DFT results

amorphous In-Ga oxide (In:Ga = 1:5), O atom (bonded to 3 Ga; 3.70 Å from the defect) at an O vacancy holding one H (charge -1; as H on metal; the missing O was bonded to 1 In and 2 Ga; nearest metals Ga at 1.9 Å, In at 2.0 Å, Ga at 2.4 Å, Ga at 3.4 Å and Ga at 3.6 Å) by r²SCAN (remark: such values missed their lab check; a learned potential made the glass; metals trap two of the electrons, and in HSE06 such forms are almost never as stable as charge +1) → quadrupole coupling C_Q of ¹⁷O 5.85 MHz, field-gradient asymmetry η 0.10
melt-quenched amorphous InGaZnO4 (quench rate 270 K/ps), O atom (bonded to 2 Ga at 1.82 to 1.85 Å), melt-quench model no. 6, without defects by r2SCAN with semicore states (remark: such values missed their lab check; a learned potential made the glass; the sign means little, as η is near 1) → quadrupole coupling C_Q of ¹⁷O 4.64 MHz
a-InZnO (In:Zn = 2:1), O atom (neighbours In at 2.13 Å (which has 6 O), In at 2.18 Å (3 O), In at 2.22 Å (5 O), In at 2.32 Å (5 O); 2.04 Å from the defect) at an O vacancy holding one H (charge -1; as H on metal; the missing O was bonded to 3 In and 1 Zn; nearest metals In at 1.8 Å, In at 2.0 Å, Zn at 2.1 Å, In at 3.2 Å and In at 3.4 Å) by HSE06 on r2SCAN geometries (remark: such values missed their lab check; a learned potential made the glass; it may ionize in a larger cell; metals trap two of the electrons, and in HSE06 such forms are almost never as stable as charge +1; includes a lasting rearrangement of the glass) → quadrupole coupling C_Q of ¹⁷O -3.15 MHz, field-gradient asymmetry η 0.32
amorphous In-Ga-Zn-O (In:Ga:Zn = 2:1:3), O atom (bonded to 2 In and 2 Ga; 3.72 Å from the defect) at an O vacancy (charge +2; the missing O was bonded to 2 In, 1 Ga and 1 Zn; nearest metals In at 2.2 Å, Ga at 2.3 Å, In at 2.3 Å, Zn at 2.9 Å and Zn at 3.4 Å) by LAK on r2SCAN geometries (remark: such values missed their lab check; a learned potential made the glass; includes a lasting rearrangement of the glass) → quadrupole coupling C_Q of ¹⁷O -1.57 MHz
amorphous Ga-Zn oxide (Ga:Zn = 1:5), O atom (bonded to 1 Ga and 2 Zn; 3.91 Å from the defect) at an O vacancy (charge +2; the missing O was bonded to 1 Ga and 2 Zn; nearest metals Zn at 2.0 Å, Ga at 2.0 Å, Zn at 2.5 Å, Zn at 3.2 Å and Ga at 3.2 Å) by LAK on r2SCAN geometries (remark: such values missed their lab check; a learned potential made the glass) → quadrupole coupling C_Q of ¹⁷O 3.63 MHz
amorphous In-Ga-Zn oxide (In:Ga:Zn = 2:3:1), O atom (bonded to 2 Ga and 1 Zn at 1.87 to 1.99 Å), defect-free, quenched sample 2 by r²SCAN (remark: such values missed their lab check; a learned potential made the glass) → quadrupole coupling C_Q of ¹⁷O -2.61 MHz, field-gradient asymmetry η 0.73
amorphous In-Ga-Zn-O (In:Ga:Zn = 1:3:2), O atom (bonded to 2 In, 1 Ga and 1 Zn; 2.96 Å from the defect) at interstitial H (charge -1; as H on metal; nearest metals Zn at 1.7 Å, Zn at 1.7 Å, Zn at 2.4 Å, Zn at 3.1 Å and In at 3.1 Å) by r²SCAN (remark: such values missed their lab check; a learned potential made the glass; usually not the lowest form at this charge) → quadrupole coupling C_Q of ¹⁷O -2.15 MHz, field-gradient asymmetry η 0.75
amorphous In-Ga-Zn-O (In:Ga:Zn = 1:4:1), O atom (bonded to 3 Ga; 3.97 Å from the defect) at interstitial H (charge +1; as a hydroxyl; nearest metals Ga at 2.3 Å, Zn at 2.5 Å, Ga at 2.5 Å, Ga at 2.5 Å and Zn at 2.8 Å) by r²SCAN (remark: such values missed their lab check; a learned potential made the glass) → quadrupole coupling C_Q of ¹⁷O -4.02 MHz, field-gradient asymmetry η 0.89
amorphous In-Ga-Zn-O (In:Ga:Zn = 2:1:1), O atom (bonded to 3 In at 2.07 to 2.18 Å), melt-quench model no. 1, without defects by r2SCAN with semicore states (remark: such values missed their lab check; a learned potential made the glass) → quadrupole coupling C_Q of ¹⁷O 4.55 MHz